{"compound": "Pt₃Ag₂", "space_group": "R3̄m", "method": "DFT (r2SCAN)", "lattice constant a [Å]": 2.782, "lattice constant c [Å]": 35.49, "density [g/cm³]": 16.78, "mean distance to the nearest neighbour [Å]": 2.782, "shortest distance between two atoms [Å]": 2.782}
{"compound": "Mg₂MnGaN₄", "space_group": "Pmn2₁", "method": "DFT (r2SCAN)", "lattice constant a [Å]": 6.372, "lattice constant b [Å]": 5.700, "lattice constant c [Å]": 5.140}
{"compound": "InGa₆AlSb₈", "space_group": "P1", "method": "DFT (r2SCAN)", "lattice constant a [Å]": 4.380, "lattice constant b [Å]": 7.581, "lattice constant c [Å]": 15.16}
{"compound": "Sc₄Rh₂PdZn", "space_group": "R3̄m", "system": "tantalum incorporated on the scandium sublattice (next to 1 Pd, 4 Rh and 3 Zn), substituted fraction x = 1/16", "method": "DFT (r2SCAN)", "lattice constant a [Å]": 4.603, "lattice constant c [Å]": 22.63, "mean distance from the doped site to its 8 nearest neighbours [Å]": 2.709, "change in volume per atom [%]": -0.135}